Within r2SCAN+rVV10, HCl-adsorbed Cu2O(111) (surface density 9.7 HCl nm⁻², no preadsorbed species) (surface area of 1.24 nm² per cell) (remark: a rebuilt layer, which a real surface needn't reach) is found to have a pre-modification mean Bader charge, lifted surface Cu bonded to 3 added Cl of 0.56 e, a ⟨q_Bader⟩ after modification, lifted surface Cu bonded to 3 added Cl of 0.60 e, a mean Cu–Cu back-bond length before modification (intact bonds, lifted surface Cu bonded to 3 added Cl) of 2.519 Å and an average length of the intact Cu–Cu back bonds after surface modification, for a lifted surface Cu bonded to 3 added Cl of 2.526 Å.
Within DFT-HSE06, a rhenium atom occupying a gallium lattice site in ZnGaInO4 (#10) (Ga and Zn ordered in rows, charge +2, spin 1, about Cs symmetry, nucleus: In with 6 O at 2.15 to 2.31 Å, 3.69 Å from the atom with the most spin) (remark: the isotropic part lacks core polarization) is found to have an A_iso(¹¹⁵In) of 22.8 MHz and an axial component of the ¹¹⁵In hyperfine tensor, (A∥ − a_iso)/2 of 1.95 MHz.
Within r2SCAN+rVV10, polar orthorhombic (Pca21) ZrO2 with Ba on 3.12% of the cation sites and W on 3.12% of the cation sites (zero stress, one Zr30BaWO64 special quasirandom structure (SQS)) is found to have an average clamped static dielectric constant of 27.6, a static relative permittivity ε_r along the long axis a at constant strain of 23.0, a static dielectric constant along b at fixed strain of 30.1 and an ε_c at fixed strain (static, polar axis) of 29.7.
A molybdenum atom occupying a gallium lattice site in ordered Ga0.75Al0.25P (#215) (chemically ordered alloy) was studied in DD-RSH-CAM, where its q_max (stable charge states) equals 1 e and its lowest charge state that is stable equals -1 e.
AlFe (#221) (under (110)[001] shear, all other stress components relaxed) was studied in DFT-r2SCAN (remark: a lower, probably false magnetic state was set aside; run without spin, though a magnetic state lies lower at the highest stress), where its strain normal to the shear plane at 1.4% shear strain equals 0.0 %, its strain normal to the shear plane at 3.5% shear strain equals 0.2 %, its strain normal to the shear plane at 7% shear strain equals 0.7 %, its strain normal to the shear plane at 10.5% shear strain equals 1.6 % and its strain normal to the shear plane at 14% shear strain equals 2.7 %.
An H that isn't a hydroxyl's at an O vacancy holding one H (charge 0; with one electron trapped on metals) in In-Ga-Zn oxide (amorphous, 2:3:1 metal atomic ratio) was studied in HSE06 on r2SCAN geometries (remark: not checked against measurements; a learned potential made the glass; such forms are almost never the stable ones; some sites may ionize in a larger cell; some sites aren't minima in HSE06; some sites have a separate and much higher structure than the next lower charge's), where its ¹H Fermi-contact hyperfine coupling, mean of the 8 sites with 1 bonded In and 1 bonded Ga equals 63 MHz and its ¹H Fermi-contact hyperfine coupling, mean of the 3 sites with 1 bonded In and 1 bonded Zn equals 106 MHz.
Within DFT-r2SCAN, a Ga atom (bonded to 5 O; 3.33 Å from the defect) at an O vacancy holding one H (charge -1; as H on metal; the missing O was bonded to 4 Zn; nearest metals Zn at 1.7 Å, Zn at 2.0 Å, Zn at 2.3 Å, Zn at 2.7 Å and Zn at 3.3 Å) in amorphous Ga-Zn mixed oxide with a molar Ga-to-Zn ratio of 1:2 (remark: such values missed their lab check; a learned potential made the glass; it may ionize in a larger cell; metals trap two of the electrons, and in HSE06 such forms are almost never as stable as charge +1; includes a lasting rearrangement of the glass; the sign means little, as η is near 1) is found to have a ⁷¹Ga quadrupole coupling constant (C_Q) of 24.2 MHz and a quadrupolar asymmetry of 0.94.
Within HSE06 + one-dimensional multiphonon theory, Mg on Zr's site in monoclinic ZrO2 (P21/c) (net spin 2 μB at charge +2 and 1 μB at charge +1) (remark: the same atoms are lower as another defect; the host also self-traps holes; from an extrapolated curve; such values missed their lab check badly, and real capture can be far faster) is found to have a direct multiphonon hole capture cross-section at 300 K, charge state +1 of 1.9e-18 cm², a direct multiphonon hole capture cross-section at 150 K, charge state +1 of 3.2e-20 cm², a direct multiphonon hole capture cross-section at 450 K, charge state +1 of 1.4e-17 cm², a direct multiphonon hole capture coefficient at 300 K for the defect in charge state +1 of 1.2e-11 cm³/s and an activation energy of the hole capture cross section near 300 K for charge state +1 of 0.14 eV.
W on Hf's site in HfO2 (Pca21) (charge -1, spin 3/2, about C1 symmetry, nucleus: O with 2 Hf at 2.01 to 2.11 Å and 1 W at 2.07 Å, 2.07 Å from the atom with the most spin) was studied in DFT-HSE06 (remark: the electron may be partly the host's own; the sign means little, as η is near 1), where its ¹⁷O quadrupolar coupling constant C_Q equals -2.33 MHz and its η_EFG equals 0.94.
The aluminum-hydrogen pair (Al_Mg–H_i) in B1 MgO (charge 0, Cs symmetry, local vibrational mode: the 2nd highest of 4) was studied in DFT-r2SCAN, where its harmonic frequency ω equals 1738 cm^-1, its harmonic vibrational frequency (78-site supercell, single k-point) equals 1737 cm^-1 and its harmonic wavenumber with deuterium substituted for the hydrogen atom of the defect equals 1249 cm^-1.
a •As≡Ga3 dangling bond with an added Cl, near the interface of HfO2 on GaAs(110) (depth 1.1 Å in GaAs, interface 2 = lower (110) GaAs face meeting HfO2) was studied in HISS (remark: one site in one model; the site was built around H, so may be tight; a lower structure may be missing; the passivant doesn't stay bonded at the defect; the defect moves or rebonds away from this site; its depth differs with its charge; not checked against measurements), where its chlorine binding energy (positive when bound, relative to the free atom) for a charge-conserving reaction at q = -1 equals 2.80 eV, its Cl BE w.r.t. isolated atom (Fermi level at GaAs VB maximum, positive = bound) equals 2.47 eV, its Cl removal energy referenced to the free atom at E_F = (E_c + E_v)/2 of GaAs (positive if bound) equals 2.93 eV and its BE w.r.t. free Cl atom (positive = bound, E_F at GaAs CB edge) equals 3.74 eV.
Within ωB97M-V/SMD//B3LYP-D4, the third transition state in the aqueous cleavage of the Si-Si bond of Si(NH2)3-SiH3 (a cluster model of silicon-rich nitride) by OH⁻ (3 further explicit waters, etchant at 1 mol/L, associative path; at this point: H transfer) is found to have a net atomic charge of the silicon centre from intrinsic atomic orbitals of 1.77 e and a leaving-silicon IAO charge of 0.00 e.